{"compound": "Pd6ZnIn5 intermetallic", "space_group": "C2/m", "system": "(010) slab, film 6.8 angstroms in thickness", "method": "HSE", "remark": "doubtful: it includes the strain energy of another functional's geometry", "γ_surf [J m⁻²]": 0.9}
{"compound": "YCuBC", "space_group": "P4/nmm", "system": "(100) surface, 5.3 Å film", "method": "HSE", "remark": "doubtful: it includes the strain energy of another functional's geometry", "γ_surf [J m⁻²]": 2.0}
{"compound": "ordered Mg0.2Zn0.8O", "space_group": "Immm", "system": "(010) slab, film 8.5 angstroms in thickness", "method": "r²SCAN", "γ_surf [J m⁻²]": 0.9}
{"compound": "RuRh8", "space_group": "I4/mmm", "system": "(100) surface, 12.0 Å film", "method": "GGA-PBEsol", "γ_surf [J m⁻²]": 2.9}
{"compound": "MgRhNiIn intermetallic", "space_group": "F-43m", "system": "(110) slab, film 6.6 angstroms in thickness", "method": "r²SCAN+rVV10", "γ_surf [J m⁻²]": 1.6}
{"compound": "Ag2Cu3", "space_group": "P4/mmm", "system": "(110) surface, 7.9 Å film", "method": "WC", "remark": "doubtful: it includes the strain energy of another functional's geometry", "γ_surf [J m⁻²]": 1.5}
{"compound": "Cd3S2Te", "space_group": "P3m1", "system": "(11-20) slab, film 6.4 angstroms in thickness", "method": "r²SCAN", "γ_surf [J m⁻²]": 0.3}
{"compound": "barium niobium oxide Ba2NbO4", "space_group": "I4/mmm", "system": "(001) slab, film 13.2 angstroms in thickness", "method": "MACE-MPA-0 (machine-learned potential)", "γ_surf [J m⁻²]": 0.3}
{"compound": "Sc4CSn2", "space_group": "I4/mmm", "system": "(001) slab, film 7.4 angstroms in thickness", "method": "PET-MAD-S 1.6 (machine-learned potential)", "γ_surf [J m⁻²]": 0.8}
{"compound": "Mo2CoNi intermetallic", "space_group": "I4/mmm", "system": "(100) slab, film 3.7 angstroms in thickness", "method": "GGA-PBEsol", "γ_surf [J m⁻²]": 2.8}
{"compound": "Sr2GaNbO6", "space_group": "I4/m", "system": "(100) surface, 8.3 Å film", "method": "MACE-MPA-0 (machine-learned potential)", "γ_surf [J m⁻²]": 1.0}
{"compound": "Ti2Ni2Sn intermetallic", "space_group": "P4_2/mnm", "system": "(100) slab, film 13.5 angstroms in thickness", "method": "r²SCAN", "γ_surf [J m⁻²]": 2.1}
{"compound": "MgYHgTl intermetallic", "space_group": "F-43m", "system": "(110) slab, film 10.2 angstroms in thickness", "method": "HSE", "remark": "doubtful: it includes the strain energy of another functional's geometry", "γ_surf [J m⁻²]": 0.8}
{"compound": "Ca3Ag2F8", "space_group": "P2/m", "system": "(100) surface, 13.3 Å film", "method": "HSE", "γ_surf [J m⁻²]": 0.3}
{"compound": "magnesium thallium chloride MgTl2Cl4", "space_group": "C2/m", "system": "(010) slab, film 9.5 angstroms in thickness", "method": "HSE", "γ_surf [J m⁻²]": 0.1}
{"compound": "FeNiZn2 intermetallic", "space_group": "P4/mmm", "system": "(110) slab, film 3.7 angstroms in thickness", "method": "r²SCAN", "γ_surf [J m⁻²]": 1.7}